First-principles data

Task: estimate the r²SCAN result for the Ti-F pair (Ti on Al's site and F off-centre on a vacant Al site) in Al [Fm-3m] (108-site supercell, 4.19 Å apart, on lattice sites 2.82 Å apart, sharing no host neighbours, F beside 3 Al).
Answer: relaxation volume difference ΔΩ$_{rel}$ (pair minus sum of isolated defects) 0.4 Å^3, maximum host-atom displacement 0.17 angstrom, Bader charge on Ti 0.90 e, d$_{min}$(Ti-Al) 2.79 angstrom, displacement of Ti from the ideal lattice site 0.01 angstrom and Bader charge on F -1.05 e

Q: What does r²SCAN give for the interstitial O-O pair in CuAl$_2$ (copper dialuminide) [No. 140] (θ phase structure, 96-site supercell, 4.42 Å apart, sharing no host neighbours, each O beside 4 Al)?
A: The relaxation volume difference ΔΩ$_{rel}$ (pair minus sum of isolated defects) is 0.1 Å^3, the maximum host-atom displacement is 0.30 angstrom and the d$_{min}$(O-Al) is 1.90 angstrom.

Q: What does r²SCAN give for the B-C interstitial pair in Cu (copper) [No. 225] (108-site supercell, 3.87 Å apart, sharing 1 host neighbour, B beside 6 Cu, C beside 6 Cu)?
A: The relaxation volume difference ΔΩ$_{rel}$ (pair minus sum of isolated defects) is 0.1 Å^3, the maximum host-atom displacement is 0.31 angstrom, the Bader charge on B is -0.27 e, the d$_{min}$(B-Cu) is 1.91 angstrom, the Bader charge on C is -0.96 e and the d$_{min}$(C-Cu) is 1.88 angstrom.

Q: What does r²SCAN give for the Ti_Mo-H_i pair in Mo (molybdenum) [No. 229] (108-site supercell, 2.81 Å apart, sharing 2 host neighbours, H beside 4 Mo)?
A: The relaxation volume difference ΔΩ$_{rel}$ (pair minus sum of isolated defects) is 0.0 Å^3, the maximum host-atom displacement is 0.08 angstrom, the Bader charge on Ti is 1.21 e, the d$_{min}$(Ti-Mo) is 2.74 angstrom, the displacement of Ti from the ideal lattice site is 0.01 angstrom and the Bader charge on H is -0.54 e.

Task: estimate the r²SCAN result for off-center N_Ni paired with off-center O_Ni in NiAl (nickel monoaluminide) [No. 221] (CsCl type structure, 108-site supercell, 2.43 Å apart, on lattice sites 2.86 Å apart, sharing 2 host neighbours, N beside 1 Ni and 4 Al, O beside 4 Al).
Answer: relaxation volume difference ΔΩ$_{rel}$ (pair minus sum of isolated defects) -0.5 Å^3, maximum host-atom displacement 0.38 angstrom, Bader charge on N -2.21 e, d$_{min}$(N-Ni) 1.86 angstrom, displacement of N from the ideal lattice site 1.39 angstrom and Bader charge on O -1.76 e

Task: estimate the r²SCAN result for the O-O pair (interstitial O) in Co [Fm-3m] (108-site supercell, 2.46 Å apart, sharing 2 host neighbours, each O beside 6 Co, parallel moments).
Answer: relaxation volume difference ΔΩ$_{rel}$ (pair minus sum of isolated defects) -0.3 Å^3, maximum host-atom displacement 0.28 angstrom, Bader charge on O -1.17 e and d$_{min}$(O-Co) 1.93 angstrom